Calculated properties

Compound; Symmetry; System; Functional; Remark; Result; experiment
orthorhombic AlVO4 (aluminum orthovanadate); Cmcm; temperature: 300; hybrid DFT (HSE06); -; "lattice thermal conductivity in its best direction at 300 K by the Boltzmann equation in HSE06 24.49 W/(m K); mean lattice thermal conductivity with one isotope of each element at 300 K by the Boltzmann equation in HSE06 20.73 W/(m K); share of the heat-carrying phonons' scattering that is by four-phonon collisions at 300 K by the Boltzmann equation in HSE06 3.4 %; free path beyond which half of the heat is carried at 300 K by the Boltzmann equation in HSE06 41.1 nm; lattice thermal conductivity along a at 300 K by the Boltzmann equation in HSE06 24.49 W/(m K); lattice thermal conductivity along b at 300 K by the Boltzmann equation in HSE06 20.36 W/(m K)"; -
Sr4Mn3O10; Cmce; temperature: 300; hybrid DFT (HSE06); without scattering by spins; "lattice thermal conductivity in its best direction at 300 K by the Boltzmann equation in HSE06 2.32 W/(m K); mean lattice thermal conductivity with one isotope of each element at 300 K by the Boltzmann equation in HSE06 1.82 W/(m K); lattice thermal conductivity along a at 300 K by the Boltzmann equation in HSE06 2.32 W/(m K); lattice thermal conductivity along b at 300 K by the Boltzmann equation in HSE06 1.18 W/(m K); lattice thermal conductivity along c at 300 K by the Boltzmann equation in HSE06 1.96 W/(m K)"; -
Mg6MnO8; Fm-3m; temperature: 300; hybrid DFT (HSE06); without scattering by spins; "lattice thermal conductivity in its best direction at 300 K by the Boltzmann equation in HSE06 15.38 W/(m K); mean lattice thermal conductivity with one isotope of each element at 300 K by the Boltzmann equation in HSE06 15.88 W/(m K); lattice thermal conductivity along a at 300 K by the Boltzmann equation in HSE06 15.38 W/(m K); lattice thermal conductivity along b at 300 K by the Boltzmann equation in HSE06 15.38 W/(m K); lattice thermal conductivity along c at 300 K by the Boltzmann equation in HSE06 15.38 W/(m K)"; -
CaHf6TiCo6PtSb7As; R3m; temperature: 300; hybrid DFT (HSE06); k-mesh untested; "lattice thermal conductivity in its best direction at 300 K by the Boltzmann equation in HSE06 9.95 W/(m K); mean lattice thermal conductivity with one isotope of each element at 300 K by the Boltzmann equation in HSE06 7.57 W/(m K); lattice thermal conductivity along a at 300 K by the Boltzmann equation in HSE06 9.95 W/(m K); lattice thermal conductivity along b at 300 K by the Boltzmann equation in HSE06 9.95 W/(m K); lattice thermal conductivity along c at 300 K by the Boltzmann equation in HSE06 2.60 W/(m K)"; -
orthorhombic ordered ZnHf0.5Ti0.5N2; Pmn2_1; -; hybrid DFT (HSE06); -; lattice thermal conductivity in its best direction at 300 K by the Boltzmann equation in HSE06 21.80 W/(m K); -
θ-aluminium oxide; -; temperature: 300, grain: 20; hybrid DFT (HSE06); -; "lattice thermal conductivity in its best direction at 300 K by the Boltzmann equation in HSE06 47.87 W/(m K); mean lattice thermal conductivity with one isotope of each element at 300 K by the Boltzmann equation in HSE06 36.69 W/(m K); share of the heat-carrying phonons' scattering that is by four-phonon collisions at 300 K by the Boltzmann equation in HSE06 3.2 %; free path beyond which half of the heat is carried at 300 K by the Boltzmann equation in HSE06 49.9 nm; lattice thermal conductivity along a at 300 K by the Boltzmann equation in HSE06 27.36 W/(m K); lattice thermal conductivity along b at 300 K by the Boltzmann equation in HSE06 47.87 W/(m K)"; Al2O3 (corundum, R-3c): thermal conductivity 0.3 W/(cm K) (in the basal plane, 298 K)
TaNbO4; C2/m; temperature: 300; hybrid DFT (HSE06); -; "lattice thermal conductivity in its best direction at 300 K by the Boltzmann equation in HSE06 15.32 W/(m K); mean lattice thermal conductivity with one isotope of each element at 300 K by the Boltzmann equation in HSE06 11.59 W/(m K); share of the heat-carrying phonons' scattering that is by four-phonon collisions at 300 K by the Boltzmann equation in HSE06 5.1 %; free path beyond which half of the heat is carried at 300 K by the Boltzmann equation in HSE06 56.6 nm; lattice thermal conductivity along a at 300 K by the Boltzmann equation in HSE06 10.01 W/(m K); lattice thermal conductivity along b at 300 K by the Boltzmann equation in HSE06 15.32 W/(m K)"; -
monoclinic Ba7PbMn6O20 (barium lead manganese oxide); Cm; temperature: 300; hybrid DFT (HSE06); without scattering by spins; "lattice thermal conductivity in its best direction at 300 K by the Boltzmann equation in HSE06 1.98 W/(m K); mean lattice thermal conductivity with one isotope of each element at 300 K by the Boltzmann equation in HSE06 1.42 W/(m K); lattice thermal conductivity along a at 300 K by the Boltzmann equation in HSE06 0.81 W/(m K); lattice thermal conductivity along b at 300 K by the Boltzmann equation in HSE06 1.98 W/(m K); lattice thermal conductivity along c at 300 K by the Boltzmann equation in HSE06 1.47 W/(m K)"; -